PBEsol+SOC run on monoclinic CaAsN [P2₁/m, #11], neutral vacancy on the arsenic sublattice (V_As), 48-site supercell (remark: doubtful: the moment doesn't fit the electron count, so bands are partly filled on this k-mesh) finished: cell spin magnetic moment = 0.675 μ_B, max. atomic spin moment ms = 0.153 μ_B, largest absolute orbital contribution to an atom's magnetic moment = 0.001 μ_B
TM run on monoclinic MgAl₄O₇ [C2/c, #15], neutral vacancy on the magnesium sublattice (V_Mg), 48-site supercell (remark: doubtful) finished: cell spin magnetic moment = 0.000 μ_B, max. atomic spin moment ms = 0.547 μ_B
DFT (r2SCAN) run on Mn3Fe3Co2Ni4 [P4mm], Pt substituting for Ni (site 1 of 4), 25% Pt (remark: doubtful) finished: cell spin magnetic moment = 23.79 μ_B
SCAN run on Mg2PN3 [Cmc21], Au substituting for P, 1 in 6 finished: cell spin magnetic moment = 2 μ_B, max. atomic spin moment ms = 0.464 μ_B
r²SCANh run on orthorhombic BaTiO₃ (barium titanate) [C222₁, #20], barium-site gadolinium (Gd_Ba) (site 1 of 2), on 1 of 6 sublattice sites (remark: doubtful) finished: cell spin magnetic moment = 6.5 μ_B, max. atomic spin moment ms = 6.952 μ_B
MGGAC run on tetragonal SrCuTeF [P4/nmm, #129], strontium-site yttrium (Y_Sr), 25% Y substitution finished: cell spin magnetic moment = 0.993 μ_B, max. atomic spin moment ms = 0.362 μ_B
r²SCAN+D4 run on rh-indium oxide, indium-site gold (Au_In), 25% Au substitution finished: cell spin magnetic moment = 2 μ_B, max. atomic spin moment ms = 0.890 μ_B
PBEsol+D3(BJ) run on hexagonal Ga₂AlSb₃ [P6₃mc, #186], neutral vacancy on the antimony sublattice (V_Sb) (next to 3 Al and 1 Ga), 36-site supercell (remark: doubtful) finished: cell spin magnetic moment = 0.256 μ_B, max. atomic spin moment ms = 0.025 μ_B
DFT (PBEsol) run on tetragonal LiGaO₂ (lithium gallate) [I4̄2d, #122], neutral vacancy on the lithium sublattice (V_Li), 32-site supercell finished: cell spin magnetic moment = 1 μ_B, max. atomic spin moment ms = 0.210 μ_B
DFT (LDA) run on orthorhombic C₃N [Cmmm, #65], neutral vacancy on the carbon sublattice (V_C) (site 1 of 2), 32-site supercell (remark: doubtful: the moment doesn't fit the electron count, so bands are partly filled on this k-mesh) finished: cell spin magnetic moment = 1.517 μ_B, max. atomic spin moment ms = 0.658 μ_B
rVV10 run on hexagonal W₃MoSe₄Te₄ [P6̄m2, #187], neutral vacancy on the selenium sublattice (V_Se) (next to 3 Mo), 48-site supercell (remark: doubtful) finished: cell spin magnetic moment = 0.125 μ_B, max. atomic spin moment ms = 0.041 μ_B
DFT (PBEsol) run on Fr2GeP2 [Ibam], Nb substituting for Ge, 10% Nb finished: cell spin magnetic moment = 1 μ_B, max. atomic spin moment ms = 0.388 μ_B
DFT (r2SCAN) run on rhombohedral CaPuO₄ [R3̄m, #166], neutral antisite calcium on the plutonium sublattice (Ca_Pu), 24-site supercell finished: cell spin magnetic moment = 1.999 μ_B, max. atomic spin moment ms = 1.306 μ_B
r²SCAN+D3(BJ)-ATM run on rhombohedral FrBe₂BO₃F₂ [R32, #155], oxygen-site nitrogen (N_O), on 1 of 12 sublattice sites finished: cell spin magnetic moment = 1 μ_B, max. atomic spin moment ms = 0.494 μ_B
r²SCAN+D3(BJ)-ATM run on BaBOF3 [P21/c], Se substituting for F (site 2 of 3), 1 in 24 (remark: doubtful: the cell isn't fully relaxed) finished: cell spin magnetic moment = 1 μ_B, max. atomic spin moment ms = 0.740 μ_B
DFT (PBEsol) run on α-bismuth ferrite, oxygen-site arsenic (As_O), on 1 of 18 sublattice sites finished: cell spin magnetic moment = 1 μ_B, max. atomic spin moment ms = 3.525 μ_B
DFT (PBEsol) run on beta-NaFeO2-type zinc germanium nitride, germanium-site vanadium, on 1 of 8 sublattice sites finished: cell spin magnetic moment = 0.974 μ_B, max. atomic spin moment ms = 0.734 μ_B
DFT (PBEsol) run on Ruddlesden–Popper Ba₃Sn₂O₇, tin-site iron (Fe_Sn), on 1 of 4 sublattice sites finished: cell spin magnetic moment = 4 μ_B, max. atomic spin moment ms = 3.008 μ_B
DFT (LDA) run on trigonal K₂SO₃ (potassium sulfite) [P3̄m1, #164], potassium-site barium (Ba_K) (site 3 of 3), on 1 of 12 sublattice sites finished: cell spin magnetic moment = 1 μ_B, max. atomic spin moment ms = 0.080 μ_B
AM05 run on orthorhombic ordered AlP₀.₆Sb₀.₄ [Imm2, #44], neutral antisite aluminum on the phosphorus sublattice (Al_P) (site 2 of 2), 50-site supercell (remark: doubtful: the moment doesn't fit the electron count, so bands are partly filled on this k-mesh) finished: cell spin magnetic moment = 0.515 μ_B, max. atomic spin moment ms = 0.048 μ_B
r²SCAN+D3(BJ)-ATM run on monoclinic ordered In₀.₆₂₅Ga₀.₃₇₅Se [Pm, #6], neutral vacancy on the gallium sublattice (V_Ga) (site 1 of 3), 32-site supercell (remark: doubtful) finished: cell spin magnetic moment = 1 μ_B
DFT (PBEsol) run on tetragonal sodium thioantimonate [P4̄2₁c, #114], neutral interstitial hydrogen atom (Hᵢ), 32-site supercell finished: cell spin magnetic moment = 0.998 μ_B, max. atomic spin moment ms = 0.194 μ_B
DFT (r2SCAN) run on monoclinic LiTiP₂O₇ (lithium titanium pyrophosphate) [P2₁, #4], phosphorus-site arsenic (As_P) (site 2 of 2), on 1 of 8 sublattice sites finished: cell spin magnetic moment = 2 μ_B, max. atomic spin moment ms = 0.753 μ_B
r²SCAN+rVV10 run on monoclinic K₈BC₇ [P2, #3], two widely spaced dopants finished: cell spin magnetic moment = 2 μ_B, max. atomic spin moment ms = 0.175 μ_B
r²SCAN+D4 run on orthorhombic zinc silicon nitride [Pna2₁, #33], zinc-site copper (Cu_Zn), on 1 of 8 sublattice sites finished: cell spin magnetic moment = 1 μ_B, max. atomic spin moment ms = 0.563 μ_B
DFT (r2SCAN) run on orthorhombic HMnOCl [Cmc2₁, #36], manganese-site iron (Fe_Mn), on 1 of 8 sublattice sites finished: cell spin magnetic moment = 1 μ_B, max. atomic spin moment ms = 4.380 μ_B
r²SCAN+rVV10 run on monoclinic Mn₃Al₈CdSi [Cm, #8], two widely spaced dopants (remark: doubtful: the moment doesn't fit the electron count, so bands are partly filled on this k-mesh) finished: cell spin magnetic moment = 10.58 μ_B, max. atomic spin moment ms = 2.154 μ_B
DFT (r2SCAN) run on serrabrancaite (H₂MnPO₅), oxygen-site nitrogen (N_O) (next to 1 P), on 1 of 20 sublattice sites (remark: not the ground state) finished: cell spin magnetic moment = 15 μ_B, max. atomic spin moment ms = 3.454 μ_B
DFT (PBEsol) run on Na2CdSTe [P3m1], N substituting for S, 25% N finished: cell spin magnetic moment = 1 μ_B, max. atomic spin moment ms = 0.724 μ_B
DSH run on Cs2LiYI6 [Fm-3m], neutral Y vacancy, 40-atom cell (remark: doubtful) finished: cell spin magnetic moment = 3 μ_B, max. atomic spin moment ms = 0.287 μ_B
r²SCAN+D4 run on monoclinic HCuOF [P2₁/c, #14], neutral vacancy on the fluorine sublattice (V_F), 32-site supercell finished: cell spin magnetic moment = 1 μ_B, max. atomic spin moment ms = 0.720 μ_B
PBEsol+SOC run on cubic antiperovskite Ca₃GeO [Pm3̄m, #221], oxygen-site carbon (C_O), 25% C substitution (remark: doubtful: the moment doesn't fit the electron count, so bands are partly filled on this k-mesh) finished: cell spin magnetic moment = 0.862 μ_B, max. atomic spin moment ms = 0.208 μ_B, largest absolute orbital contribution to an atom's magnetic moment = 0.003 μ_B